CoNiO₂ (space group P2/m), (010) in-plane biaxial strain of -1% | CHGNet 0.3.0 (machine-learned potential) (remark: doubtful) | energy difference ΔE with respect to the unstrained lattice: 0.937 meV per atom | avg. in-plane stress (+ = tension): -1.559 GPa
HfSSe (space group P2/m), (100) in-plane biaxial strain of -1.5% | MACE-MPA-0+D3(BJ) (machine-learned potential) | energy difference ΔE with respect to the unstrained lattice: 5.157 meV per atom | avg. in-plane stress (+ = tension): -2.514 GPa
Bi₃SbSe₃Te₃ (space group R3m), sheared by +1.5% between the [11-20] and [1-100] axes | PBE+D3(BJ) | energy difference ΔE with respect to the unstrained lattice: 0.649 meV per atom | stress in shear: 0.456 GPa
ordered In₀.₅Al₀.₅Sb (space group P3m1), uniaxial [11-20] strain of +1.5%, laterally clamped | PET-MAD-S 1.6 (machine-learned potential) | energy difference ΔE with respect to the unstrained lattice: 1.781 meV per atom | uniaxial normal stress (compression negative): 1.189 GPa
alpha-CdSO₄ (space group Pmn2₁), uniaxial [001] strain of -4.5%, laterally clamped | PBE | energy difference ΔE with respect to the unstrained lattice: 8.095 meV per atom | uniaxial normal stress (compression negative): -4.119 GPa
W₆Mo (space group Fmmm), uniaxial strain ∥ [010]: -0.75% | EAM (force field) | energy difference ΔE with respect to the unstrained lattice: 1.104 meV per atom | uniaxial normal stress (compression negative): -2.974 GPa
La₃ReO₈ (space group Cmcm), uniaxial strain ∥ [100]: +0.5% | MACE-MPA-0+D3(BJ) (machine-learned potential) | energy difference ΔE with respect to the unstrained lattice: 0.106 meV per atom | uniaxial normal stress (compression negative): 0.482 GPa
ordered InP₀.₅As₀.₅ (space group P-4m2), sheared by +3% between the [110] and [001] axes | GFN1-xTB (tight binding) | energy difference ΔE with respect to the unstrained lattice: 1.779 meV per atom | stress in shear: 0.711 GPa
PbZrO₃ (space group P4mm), (100) in-plane biaxial strain of +0.75% | PBE | energy difference ΔE with respect to the unstrained lattice: 0.873 meV per atom | avg. in-plane stress (+ = tension): 1.472 GPa
ordered Sn₀.₂Si₀.₈C (space group I-4m2), (001) in-plane biaxial strain of +0.75% | PBE | energy difference ΔE with respect to the unstrained lattice: 1.448 meV per atom | avg. in-plane stress (+ = tension): 2.723 GPa
ordered MgS₀.₅Se₀.₅ (space group P-4m2), uniaxial strain ∥ [110]: -1% | WC | energy difference ΔE with respect to the unstrained lattice: 0.211 meV per atom | uniaxial normal stress (compression negative): -0.241 GPa
Zr₂TaNbS₄Se₄, two-dimensional crystal, +0.75% in-plane biaxial strain | PBEsol | energy difference ΔE with respect to the unstrained lattice: 1.041 meV per atom | mean normal membrane stress (tension positive): 0.725 N/m